Computed values

formula	case	functional	remark	result
polar o-phase (Pca21) ZrO2 (101) film with 4 layers of metal ions and vacuum on both sides	polarized along c, with F⁻ adsorbates on the positive surface and fluorine substituted for oxygen on the negative, each at a coverage of 1 per 37 Å²	r2SCAN+rVV10	not checked against measurements	layer-averaged cation Bader charge (cation layer 1, numbered from the positive face of the polarisation) 2.64 e; layer-averaged cation Bader charge (cation layer 2, numbered from the positive face of the polarisation) 2.66 e; layer-averaged cation Bader charge (cation layer 3, numbered from the positive face of the polarisation) 2.68 e; layer-averaged cation Bader charge (cation layer 4, numbered from the positive face of the polarisation) 2.64 e
free-standing (100)-oriented anatase TiO2 film (I41/amd, 8 cation layers thick)	after in-plane lattice relaxation, areas referred to the as-cut slab, bare surfaces	r2SCAN+rVV10	not checked against measurements	average cation Bader charge in cation layer 1 from the surface (averaged over both surfaces) 2.28 e; average cation Bader charge in cation layer 2 from the surface (averaged over both surfaces) 2.33 e; average cation Bader charge in cation layer 3 from the surface (averaged over both surfaces) 2.36 e; average cation Bader charge in cation layer 4 from the surface (averaged over both surfaces) 2.36 e
free-standing (111) slab of monoclinic (P21/c) Hf0.5Zr0.5O2 with 5 cation layers	Hf and Zr on alternating planes, each surface covered with 2 H2O per 49 Å² cell	r2SCAN+rVV10	not checked against measurements; sensitive to the arrangement of H	mean Bader charge of the cations in cation layer 1 from the higher-vacuum-level face 2.66 e; mean Bader charge of the cations in cation layer 2 from the higher-vacuum-level face 2.66 e; mean Bader charge of the cations in cation layer 3 from the higher-vacuum-level face 2.66 e; mean Bader charge of the cations in cation layer 4 from the higher-vacuum-level face 2.66 e; mean Bader charge of the cations in cation layer 5 from the higher-vacuum-level face 2.66 e
free-standing (101) slab of monoclinic (P21/c) HfO2 with 8 cation layers	clean slab	r2SCAN+rVV10	not checked against measurements	average cation Bader charge in cation layer 1 from the surface (averaged over both surfaces) 2.55 e; average cation Bader charge in cation layer 2 from the surface (averaged over both surfaces) 2.64 e; average cation Bader charge in cation layer 3 from the surface (averaged over both surfaces) 2.65 e; average cation Bader charge in cation layer 4 from the surface (averaged over both surfaces) 2.65 e